{"compound": "trigonal Zr2HfSiC4", "space_group": "P3m1", "method": "r²SCAN", "mean electron mass [m_e]": 0.55}
{"compound": "K2AuCuSe2", "space_group": "C2/m", "system": "on the lattice of Rb2AuCuSe2", "method": "PET-OMAD-S+D3(BJ) (machine-learned potential)", "bulk modulus [GPa]": 14}
{"compound": "tetragonal InLi2BS4", "space_group": "I-4", "method": "GGA-PBEsol", "mean electron mass [m_e]": 0.41}
{"compound": "monoclinic Al2Ca4Ge2AsP", "space_group": "Pm", "system": "in the Sr4Al2Ge2AsP lattice", "method": "r²SCANh", "calculated band gap [eV]": 1.0}
{"compound": "orthorhombic GaInNAs", "space_group": "Pmm2", "method": "GGA-PBEsol", "density of states within about 0.4 eV of the Fermi level [states/eV per atom]": 0.087}
{"compound": "LiGeBiS3", "space_group": "P3m1", "method": "GGA-PBEsol", "energy of formation [eV/atom]": -0.6}
{"compound": "cubic Sc4ZnMgSe8", "space_group": "F-43m", "system": "under biaxial strain of +1% in the (001) plane", "method": "r²SCAN", "density [g/cm³]": 4.351, "mean distance to the nearest neighbour [Å]": 2.572, "shortest distance from Se to its first shell of neighbours [Å]": 2.498, "longest distance from Se to its first shell of neighbours [Å]": 2.737, "strain normal to the (001) plane [%]": -1.223}
{"compound": "Mg2TiAl", "space_group": "P4/mmm", "method": "r²SCAN", "density [g/cm³]": 2.804, "mean distance to the nearest neighbour [Å]": 2.890, "lattice constant a [Å]": 4.087, "lattice constant c [Å]": 4.378, "mean distance from the Al site to its 12 nearest neighbours [Å]": 2.960}